First-principles data

We ran r2SCAN+U+rVV10 on α-vanadyl sulfate in P4/n, no. 85 and found that its absolute difference between majority- and minority-spin VBM energies is 1.34 eV and its spin splitting between the conduction band edges is 0.77 eV. When monoclinic Y2Pd2In3 in C2/m, no. 12 is calculated with DFT-r2SCAN, the principal component of the electric field gradient at the yttrium site is 3.20 ×10²¹ V/m², the η of the EFG at Y is 0.84, the principal component of the electric field gradient at the palladium site is -4.13 ×10²¹ V/m², the η of the EFG at Pd is 0.95, the magnitude of e²qQ/h at the Pd site is 65.9 MHz and the highest Pd NQR frequency is 17.6 MHz. When tetragonal Fr2AsOF5 in I4mm, no. 107 is calculated with DFT-HSE06, the computed energy band gap is 5.1 eV. When monoclinic RbAuI2Br in C2/m, no. 12 is calculated with DFT-HSE06, the computed lowest direct bandgap is 0.74 eV, the computed energy gap including spin-orbit interaction is 0.60 eV and the computed spin-orbit-corrected direct band-gap energy is 0.70 eV. When triclinic Sr2InReN4 in P-1, no. 2 is calculated with DFT-r2SCAN, the r2SCAN band gap without spin-orbit coupling is 1.65 eV. When monoclinic digallium pentatelluride in Cc, no. 9 is calculated with r2SCAN+rVV10, the Ga 4s orbital occupancy per atom is 1.2, the band center ε_4s − E_VBM of occupied Ga states is -6.82 eV, the Ga 4p orbital occupancy per atom is 1.8, the Te 5s orbital occupancy per atom is 1.8, the band center ε_5s − E_VBM of occupied Te states is -10.87 eV and the Te 5p orbital occupancy per atom is 4.1. We ran r2SCAN+rVV10 on C13H13N3OS in P21 and found that its energy above the convex hull is 206 meV per atom, its crystal binding energy relative to isolated atoms is 4.95 eV/atom and its mass per unit volume is 1.50 g cm⁻³. We ran DFT-r2SCAN on tetragonal Hf5Mn4Al in P4/mmm, no. 123 and found that its DOS at E_F is 0.68 per eV per atom. When orthorhombic GaCl2F in Pnna, no. 52 is calculated with r2SCAN+rVV10, the magnitude of e²qQ/h at the Cl site is 43.1 MHz, the highest Cl NQR frequency is 21.5 MHz, the principal component of the electric field gradient at the fluorine site is 13.6 ×10²¹ V/m² and the η of the EFG at F is 0.37. When monoclinic La2ScZrAs4 in P2/m, no. 10 is calculated with DFT-r2SCAN, the C11 is 151 GPa, the C12 is 45.2 GPa, the C13 is 61.6 GPa, the C22 is 151 GPa, the C23 is 61.5 GPa and the C33 is 147 GPa. When orthorhombic HfMnB4 in Pbam, no. 55 is calculated with DFT-r2SCAN, the avg. Bader charge (Hf) is 1.91 e, the avg. Bader charge (Mn) is 0.63 e and the avg. Bader charge (B) is -0.64 e. We ran r2SCAN shifted to the HSE06 gap+SOC on tetragonal Sr4BiTe2Br in I4/mmm, no. 139 and found that its ordinary refractive index at 589 nm is 2.84 and its refractive index n in the crystallographic c direction at λ = 589 nm is 2.77.